## amorphous InGaZnO4 (cooled at 270 K/ps), interstitial H (charge 0; as H on metal; nearest metals Zn at 1.7 Å, Zn at 1.9 Å, In at 2.7 Å, Ga at 2.9 Å and Ga at 3.1 Å)
r2SCAN results
remark: not checked against measurements; a learned potential made the glass; the structure isn't a minimum in HSE06; this form is never the stable one in HSE06
rms width of the whole ESR spectrum from In, Ga and H hyperfine coupling: 13.5 mT
root-mean-square width of the entire electron spin resonance spectrum arising from indium, gallium and hydrogen hyperfine interactions (neglecting the nucleus that broadens it most): 7.3 mT
spin PR (fraction of the ~170-atom supercell): 0.066

## hydrogenated amorphous silicon carbonitride (SiCN:H) with 39% H (modelled as Si36N22C28H54), reaction Si-CH3 + HBr → Si-Br + CH4 of one molecule with one Si-CH3 bond, at one 1.87 Å bond picked for a low product, with the attacked Si bonded to 2 N and 2 C, and the leaving C to 3 H and 1 Si at angles of 110°, 111° and 113° to the bond, before the molecule comes
r2SCAN+rVV10 results
remark: the glass is a bond-switching model
Bader charge on Si at the site of attack: 2.95 e
net Bader charge on the departing C: -0.74 e

## electron attachment to an isolated Al(O2CH)3 molecule with dissociation into neutral Al(O2CH)2 and the O2CH⁻ anion
ωB97M-V//ωB97X-D3(BJ) results
remark: not checked against measurements
0 K thermochemical threshold energy: 2.68 eV

## distorted form of the adsorbate-free c-TaN(100) surface, surface Ta atom (bonded to H and 5 N, and to Si of the adsorbate; 0.4 Å below the adsorbate-free surface's top heavy atom) beside reacted SiH3(NiPr2) (split into C6H16NSi (on N and Ta) and H (on Ta)), adsorbate coverage of 0.65 per nm²
RPBE ΔSCF on r2SCAN+rVV10 geometries results
remark: its lab check passed, but had no case like this; the thin slab distorts; the surface is metastable, as it has a lower form; the slab is probably too thin, so it may be 0.4 eV off; other products may be lower
Ta 4f7/2 binding energy shift relative to the substrate peak: -0.38 eV

## Cl atom adsorbed on the Co/Si-terminated (110) surface of CoSi2
detailed balance with unit sticking on rev-vdW-DF2 results
remark: this method missed its lab check on binding energies
log10(kd/s⁻¹) for desorption at 200 °C: -21.2
log10(kd/s⁻¹) for desorption at 300 °C: -15.0
log10(kd/s⁻¹) for desorption at 400 °C: -10.7

## clean Mo(110), O atom (bonded to 3 Mo of the surface) of reacted N2O (split into N2 (on Mo) and O (on Mo)), adsorbate coverage of 0.89 per nm²
r2SCAN ΔSCF on r2SCAN+rVV10 geometries results
remark: other products may be lower
EB(O 1s) (EF = 0, calibrated to one experimental line): 530.21 eV

## oxidation of a model Si(100) site by HO2⁻ in water (Si-Si bond of SiF2-Si, edge of a Si10 cage with H caps), microsolvated by 3 additional H2O, c(etchant) = 1 mol/L, oxidation in multiple steps
ωB97M-V/SMD//B3LYP-D4 results
remark: this method missed its lab check; no saddle was found, so a constrained structure stands in for it
Gibbs free energy of the first transition state (Si-O bond formation) relative to the separated reactants at 25 °C: 25.8 kJ/mol

## Si(100)-(2×1) with two H per dimer, one on each dimer atom, reaction Si-H* + MoCl5 → Si-Cl* + MoHCl4, slab cell with a surface area of 1.18 nm²
r2SCAN+rVV10 results
Si-Cl distance of the bond formed in the reaction, in the product geometry: 2.08 Å

## EtOH adsorbed on chlorinated rutile TiO2(110), with 2.6 terminal Cl and 2.6 bridging Cl per nm², 0.87 intact molecules per nm²
r2SCAN+rVV10 results
remark: not checked against measurements; depends on the slab's thickness
adsorbate binding energy Eb (more negative = stronger binding): -1.62 eV

## clean Cu(111), tetrakis(ethylmethylamido)hafnium adsorbed on a full inhibitor layer of acetylacetone (enol) (bound by Hacac → C5H7O2* + ½ H2; 2.7 per nm²), less one molecule per cell,, in-plane cell area 1.48 nm², pressure of the gas 10 Pa
transition-state theory on rev-vdW-DF2//r2SCAN+rVV10 results
remark: not checked against measurements; with estimated vibrations
log10 θ_mol,eq (fractional, non-reactive) at 250 °C: -8.1

## W_5 cluster supported on a WS2 monolayer, best structure from the search, no reaction with the substrate
rev-vdW-DF2 results
remark: the same calculation in r2SCAN+rVV10 missed its lab check; rests on an intact structure that is metastable against reacting with the surface
per-atom dissociation energy of the supported cluster into isolated adatoms: 3.65 eV
single-atom removal energy, referenced to an isolated adatom on the surface: 4.37 eV
E/atom above the bulk metal: 3.45 eV
Eb/n relative to isolated gas-phase atoms (positive = bound): 5.28 eV

## gas-phase reaction Hf(OMe)4(thf) → Hf(OMe)4 + THF, thf: tetrahydrofuran
a collision-limit estimate on ωB97M-V//PBE0-D3(BJ) results
remark: not checked against measurements
log10 of an upper bound on the high-pressure rate constant in s⁻¹ at 200 °C: 12.2

## CsCl-type TiBe, after r2SCAN structural relaxation
r2SCAN + Boltzmann transport with a constant mean free path results
remark: this method missed its lab check
normal Hall coefficient at 295 K (low field, negative for n-type conduction): 14.4 ×10⁻¹⁰ m³/C

## MgAl2O4 spinel [Fd-3m], Hf on Al's site, with the pure elements as reservoirs
r2SCAN with HSE06 band edges results
remark: not checked against measurements
defect formation energy with EF halfway between the VBM and CBM: -0.04 eV
preferred defect charge q with the electron chemical potential at mid-gap: 1 e

## a-In–Ga–Zn–O with cation ratio In:Ga:Zn = 2:2:1, In atom (bonded to 6 O at 2.13 to 2.27 Å), defect-free quenched configuration #7
r2SCAN with semicore states results
remark: such values missed their lab check, which had only other elements; a learned potential made the glass
¹¹⁵In nuclear quadrupole coupling constant (C_Q): 184 MHz

## clean TiN(100) surface, C atom (bonded to 2 C, and to Ti of the surface; one of 2 alike) of intact adsorbed 3-hexyne, adsorbate coverage of 0.86 per nm²
r2SCAN ΔSCF on r2SCAN+rVV10 geometries results
remark: its lab check passed, but had no case like this; a bond of the surface opens
EB(C 1s) (EF = 0, calibrated to one experimental line): 283.16 eV

## polar orthorhombic (Pca21) ZrO2 with Ta on 12.5% of the cation sites and N on 6.25% of the anion sites, stress-free, one quasi-random Zr28Ta4O60N4 cell
LDA results
remark: not checked against measurements
bulk modulus K (VRH): 233 GPa
Hill shear modulus, GH: 112 GPa

## W [Im-3m]
RPBE on rescaled r2SCAN geometries results
remark: not checked against measurements
ballistic conductance per cross-sectional area of the bulk crystal for [10-1] transport at 300 K: 0.819 ×10¹⁵ S/m²

## cubic gallium arsenide [F-43m, no. 216], under (001)[100] shear, all other stress components relaxed
r2SCAN results
true shear stress at a shear strain of 1.4%: 0.85 GPa
true shear stress at a shear strain of 3.5%: 2.10 GPa
true shear stress at a shear strain of 7%: 4.16 GPa
true shear stress at a shear strain of 10.5%: 6.18 GPa
true shear stress at a shear strain of 14%: 8.07 GPa
true shear stress at a shear strain of 17.5%: 9.78 GPa

## Si–Si bond cleavage by HF in water at the (100)-like SiHF-Si edge site of the H-terminated Si10 cage cluster, 3 extra explicit H2O, [etchant] = 1 M, associative pathway
PBE0-D3(BJ)/SMD//B3LYP-D4 results
remark: this method missed its lab check
complexation free energy at 25 °C (reactant complex minus separated reactants): 26.3 kJ/mol
relative Gibbs energy of intermediate 1 (adduct, 25 °C, separated reactants = 0): 34.1 kJ/mol
Gibbs free energy of TS2 (Si–Si bond cleavage) relative to the separated reactants at 25 °C: 76.7 kJ/mol
ΔG(IM2) relative to isolated reactants (bond cleaved, new group on central atom, T = 25 °C): 65.4 kJ/mol
ΔG of the product complex vs. separated reactants (25 °C): -30.9 kJ/mol

## cubic niobium nitride [Fm-3m, no. 225], stretched along [111], otherwise unconstrained
r2SCAN results
remark: in r2SCAN the structure is unstable, or nearly so, even before it's strained
deformation energy ΔE at 1% strain in tension: 0.6 meV/atom
deformation energy ΔE at 2.5% strain in tension: 3.8 meV/atom
deformation energy ΔE at 5% strain in tension: 15.8 meV/atom
deformation energy ΔE at 7.5% strain in tension: 35.6 meV/atom
deformation energy ΔE at 10% strain in tension: 61.5 meV/atom
deformation energy ΔE at 12.5% strain in tension: 90.8 meV/atom

## OH-terminated amorphous SiO2 (4.1 OH nm⁻²), N atom (in C6H20AlN3; bonded to H, 2 C and Al; donating an H bond to O) of reacted Al(NMe2)3 (turned into C6H20AlN3 (with H2 from the slab, on O)), adsorbate coverage of 0.69 per nm²
PBEsol ΔSCF on r2SCAN+rVV10 geometries results
remark: not checked against measurements; one small patch, and a learned potential made the glass; the surface is metastable, as it has a lower form; other products may be lower
N 1s CLS (reference: N bonded to 2 C and Al in gas-phase Al(N(CH3)2)3): 2.50 eV

## wurtzite GaN with Be on 12.5% of the cation sites and Si on 12.5% of the cation sites, stress-free, one quasi-random Ga36Be6Si6N48 cell, single domain
HSE06 results
remark: the same calculation in r2SCAN+rVV10 missed its lab check
piezoelectric strain coefficient d33: 1.7 pm/V
piezoelectric strain coefficient d31: -1.0 pm/V
piezoelectric strain coefficient d15: -2.2 pm/V
clamped-film piezoelectric coefficient d33,f along c: 1.22 pm/V

## thermal ALD of MoSi2 on Si-terminated tetragonal MoSi2(112) from Mo(N(CH3)2)4, then SiH3CH3, doses: 10 Pa for 2 s then 100 Pa for 10 s, with 5 s purges
a mean-field microkinetic model on RPBE//rev-vdW-DF2 (worse than guessing on published processes) results
remark: this model missed its lab check; growth from the precursor alone may be false; the model has no sink for the precursor's carbon, so any that stays limits growth; saturation is unsure, as dense layers rebuild the surface; no growth of MoSi2, with solid C favoured; that may be false, as this functional puts deposition too far uphill
net Mo atom uptake per ALD cycle at 300 °C: 0.00 atoms/nm²
net Si atom uptake per ALD cycle at 300 °C: 0.00 atoms/nm²
net Mo atom uptake per ALD cycle at 400 °C: 0.00 atoms/nm²
net Si atom uptake per ALD cycle at 400 °C: 0.00 atoms/nm²

## the gas-phase reaction cyclo[C(CH2)CHCHCHCH] → cyclo[C(CH2)CHCCHCH] + H
a collision-limit estimate on ωB97M-V//PBE0-D3(BJ) with Lindemann falloff results
remark: not checked against measurements
lg(k_upper / s⁻¹) at 300 °C, 100 Pa of N2: -27.3

## the gas-phase dissociative ionization e⁻ + Hf(OiPr) → Hf⁺ + OiPr + 2 e⁻
r2SCAN-D4//ωB97X-D3(BJ) results
remark: not checked against measurements; an atom's spin-orbit lowering may be too small
0 K thermochemical threshold energy: 11.77 eV

## Si(001)–SiO2 interface model 4, Si atom (bonded to 4 O at 1.60 to 1.63 Å; 3.0 Å from the defect's centre; 5.7 Å into the amorphous SiO2 from the interface) at a Si dangling bond (backed by three O) (charge 0; spin moment 1 μB; 3.3 Å into the amorphous SiO2 from the interface) in a stack
HSE06 ΔSCF results
remark: atoms' shifts narrowly missed their lab check; one small model of the interface; the mean of any spin-split line; the frozen core made Si's shifts 12% too large in test molecules; includes this model's interface dipole
binding-energy shift of the Si 2p photoemission line from its mean position in the defect-free Si interior: 3.76 eV

## cubic Au3Cd [Pm-3m, no. 221], after r2SCAN structural relaxation
HSE06 + Boltzmann transport with a constant mean free path results
remark: the same calculation in r2SCAN missed its lab check
nH(295 K) from the magnitude of the mean Hall coefficient: 10.7 ×10²² cm⁻³
μ_Hall/ℓ (T = 295 K, MFP ℓ in nm): 0.659 cm²/Vs

## clean Au(111), ordered monolayer of the phosphonic acid C12H27O3P (R-PO(OH)2 → RPO3H* + ½ H2, R = dodecyl), coverage 3.43 molecules nm⁻², 1 per surface cell
optB88-vdW on rev-vdW-DF2 geometries results
remark: not checked against measurements; without the herringbone reconstruction
reaction energy per molecule relative to the uncoated surface and gas-phase molecules (negative = favorable): -1.83 eV

## monoclinic arsenic triselenide [P21/c, no. 14], Hf on the As site, site 4e (3 × Se, mean bond length 2.42 Å)
r2SCAN+rVV10 with HSE06 band edges results
remark: unreliable, as a larger cell changes the relaxation energy greatly; this method missed its lab check on levels
reorganization energy for hole capture by the q = 0 defect: 0.45 eV
⟨ħω⟩ (h⁺ capture, initial q = 0): 12 meV

## a-In–Ga–Zn–O with cation ratio In:Ga:Zn = 3:2:1, O atom (bonded to 3 In and 1 Ga; 3.35 Å from the defect) at interstitial H (charge -1; as a hydroxyl; nearest metals Zn at 2.5 Å, Ga at 2.5 Å, In at 2.7 Å, In at 2.8 Å and Ga at 3.0 Å)
HSE06 on r2SCAN geometries results
remark: such values missed their lab check; a learned potential made the glass; metals trap two of the electrons, and in HSE06 such forms are almost never as stable as charge +1
¹⁷O quadrupolar coupling constant C_Q: -1.81 MHz

## H loss from Ir(O)H⁺ to give IrO⁺ in the gas phase
ωB97M-V//ωB97X-D3(BJ) results
remark: not checked against measurements
reaction energy for dissociation at 0 K: 2.99 eV